DFT results

At the MACE-MPA-0 (machine-learned potential) level, TiRu2Pt2Al3 (space group P4mm) (remark: without LO-TO splitting) shows a highest Γ-point phonon frequency of 348 1/cm. At the GGA-PBEsol level, tetragonal Cd₄SSeTe₂ (space group I4̄2m, no. 121) shows an effective mass of electrons of 0.05 mₑ. At the GFN1-xTB (tight binding) level, monoclinic In₂PAs (space group P2₁/m, no. 11) shows a lowest optical-branch frequency at the BZ center (negative for an imaginary mode) of 22.68 1/cm. At the N12 level, monoclinic Ba₃Pd₃Zn₃GaSi₂ (space group Cm, no. 8) shows an average DOS within approximately ±0.4 eV of the Fermi level of 0.556 states/eV per atom. According to PBEsol+DMFT, cubic TiCu₂Ga (space group Fm3̄m, no. 225) has a highest long-lived on-site d-electron moment in the paramagnetic (PM) phase of 0.142 μ_B, a maximum instantaneous local moment of a d shell of 1.657 μ_B and a quasiparticle mass enhancement 1/Z of 1.161. At the HSE06 level, trigonal Ni₂CuGa₃ (space group P3̄m1, no. 164) shows a bulk modulus B of 150 GPa. At the GGA-PBEsol level, monoclinic Sr₂Mg₃AsP₇ (space group Cm, no. 8) shows a m_h* (harmonic average over directions) of 0.553 mₑ, a G_Hill of 35.18 GPa, a VRH-averaged elastic modulus E of 87.61 GPa, a highest zone-center phonon frequency of the computed cell of 484.2 1/cm, a Sr₅AsP₇–Mg₅AsP₇ mixing energy (Cm endmembers as reference) of 11.56 meV atom⁻¹ and a ν (Hill average) of 0.245. According to GGA-PBEsol, tetragonal Li₃NbO₄ (space group I4/mmm, no. 139) has a lowest optical-branch frequency at the BZ center (negative for an imaginary mode) of -132.3 1/cm.